{"formula": "TiCo2Al", "sg": "P4/mmm", "case": "+1% biaxial strain in the (001) plane", "xc": "DFT-PBE", "remark": "doubtful", "strain perpendicular to the (001) plane [%]": -1.075}
{"formula": "ordered Sn0.5Ge0.5C", "sg": "Cm", "case": "+1% (001) biaxial strain", "xc": "DFT-PBEsol", "effective mass of electrons [m_e]": 0.20}
{"formula": "CaPd2", "sg": "Fd-3m", "case": "constrained to the CaNi2 lattice", "xc": "vdW-DF-cx", "theoretical band gap [eV]": 0.00}
{"formula": "TiVP2S6", "case": "two-dimensional (2D) nanosheet, biaxial strain ε∥ = +1.6%", "xc": "DFT-PBE", "remark": "doubtful", "magnetization M [μ_B/atom]": 0.10}
{"formula": "GaN", "xc": "optB88-vdW", "theoretical minimum vertical band gap [eV]": 1.943, "experimental value": "band gap = 3.39 eV (bulk)"}
{"formula": "Ti3NbN4", "sg": "P4/mmm", "case": "+2.4% uniaxial strain along [110], other dimensions held", "xc": "DFT-PBE", "density of states within about 0.2 eV of the Fermi energy [states/eV per atom]": 0.449, "uniaxial stress (+ tensile, − compressive) [GPa]": 12.56}
{"formula": "Cs2Se", "sg": "P6_3/mmc", "case": "constrained to the Cs2S lattice", "xc": "DFT-PBE", "average nearest-neighbor distance [Å]": 3.564, "avg. NN distance at the Se site (3 neighbors) [Å]": 3.378}
{"formula": "alpha-GeS", "case": "+3% (100) biaxial strain, out-of-plane dimension fixed", "xc": "GW (G₀W₀@PBE)", "theoretical band gap [eV]": 1.82, "experimental value": "unstrained GeS (Pnma): band gap = 1.8 eV (300 K)"}
{"formula": "YCoGa5", "sg": "P4/mmm", "case": "1.5 GPa", "xc": "PET-MAD-S 1.6 (machine-learned potential)", "average volume per atom [Å³ per atom]": 16.6}
{"formula": "Cs2BaZrS4", "sg": "P-3m1", "xc": "RPBE", "theoretical band gap [eV]": 0.00}
{"formula": "ordered In0.75Al0.25Sb0.5As0.5", "sg": "C2", "xc": "WC", "remark": "doubtful: the gap is so narrow that the bands may be crossed or inverted", "theoretical band gap [eV]": 0.07}
{"formula": "ordered Ba0.5Sr0.5ZrO3", "sg": "Cmmm", "xc": "rigid-ion Morse (force field)", "remark": "doubtful", "ΔE (vs. Pmm2 phase) [meV atom⁻¹]": 0.29}